PBEsol on HSE06 geometries predicts that the C–vacancy pair in diamond cubic Si (Fd-3m, no. 227) (charge +1, spin 1/2, about C3v symmetry, nucleus: Si with 4 Si at 2.35 to 2.36 Å, 5.55 Å from the atom with the most spin, mean of 3 alike) (remark: sensitive to the k-mesh; the isotropic part lacks core polarization) has an isotropic hyperfine constant a(²⁹Si) of -6.41 MHz and an axial spin-dipolar term b of the ²⁹Si A-tensor (A∥ = a_iso + 2b) of -1.64 MHz.